DFT results

compound  space group  case  theory  remark  result
monoclinic HfO2  P21/c  Ba on Hf's site next to Ta on Hf's site, charge 0, spin 1/2, about C1 symmetry, nucleus: Hf with 7 O at 1.97 to 2.45 Å, 2.27 Å from the atom with the most spin  r²SCAN on HSE06 geometries  this charge is never the stable one  net spin on the atom (in its Voronoi cell) -0.012 electrons
4H-silicon carbide  -  Si-F pair (Si_C–F_C), 4H polytype, charge 0, spin 1/2, on the quasi-cubic site of C and the quasi-cubic site of C, about C1 symmetry, nucleus: Si with 3 C at 1.86 to 1.88 Å, with the most spin  DFT-HSE06  -  net spin on the atom (in its Voronoi cell) 0.414 electrons; net s spin on the atom (in its PAW sphere) 0.047 electrons; net p spin on the atom (in its PAW sphere) 0.168 electrons; net d spin on the atom (in its PAW sphere) 0.004 electrons